Cd₃Pt₄In in No. 139 was studied in GGA-PBEsol, where its lowest optical phonon frequency at Γ (imaginary shown as negative) equals 69.46 cm-1.

Within GGA-PBEsol, CaLaZn₄ in No. 44 is found to have a lowest optical phonon frequency at Γ (imaginary shown as negative) of 72.64 cm-1.

Within r2SCAN meta-GGA, La₂SH₄ in No. 166 (on the lattice of Ac2SH4) is found to have a lowest optical phonon frequency at Γ (imaginary shown as negative) of 67.82 cm-1, a mean high-frequency relative permittivity of 6.031, a direction-averaged n(0) of 2.456 and a double refraction (n_e − n_o) of -0.088.

ordered In₀.₈Ga₀.₂As₀.₂Sb₀.₈ in No. 44 was studied in BEEF-vdW, where its lowest optical phonon frequency at Γ (imaginary shown as negative) equals 30.01 cm-1.

Within PET-OMat-S+D3(BJ) (machine-learned potential), Mg₂Sc₂S₂Se₃ in No. 164 (on the lattice of Mg2Ga2S2Se3) is found to have a lowest optical phonon frequency at Γ (imaginary shown as negative) of -47.24 cm-1.

ZrTiNi2Ge4 in P4mm (at 15 GPa) was studied in GGA-PBEsol, where its lowest optical phonon frequency at Γ (imaginary shown as negative) equals 113.9 cm-1.

Within r2SCAN+D3(BJ), MgAcGeBr in No. 166 (at 0.5 GPa) is found to have a lowest optical phonon frequency at Γ (imaginary shown as negative) of 38.13 cm-1.

Within r2SCAN meta-GGA, ordered Cs₀.₅K₀.₅LiO in No. 8 is found to have a lowest optical phonon frequency at Γ (imaginary shown as negative) of 45.80 cm-1.

When unstrained BaTiO3 (P4mm) is measured, the electronic permittivity is 5.8 (square of refractive index) and the refractive index is 2.365 (at 546 nm). Within GGA-PBEsol, rhombohedral BaTiO3 in R3m (+0.75% uniaxial strain along [11-20]) is found to have a lowest optical phonon frequency at Γ (imaginary shown as negative) of 137.4 cm-1, a mean high-frequency relative permittivity of 5.989 and a direction-averaged n(0) of 2.447.

Within MACE-MPA-0 (machine-learned potential), In₄Sb₃Bi in No. 215 is found to have a lowest optical phonon frequency at Γ (imaginary shown as negative) of 37.37 cm-1.

Within MACE-MPA-0 (machine-learned potential), KRhTe2 in P-3m1 is found to have a lowest optical phonon frequency at Γ (imaginary shown as negative) of 71.76 cm-1.

SnPtS2Te2 in P3m1 (-1% biaxial strain in the (0001) plane) was studied in r2SCAN+D3(BJ), where its lowest optical phonon frequency at Γ (imaginary shown as negative) equals 24.12 cm-1.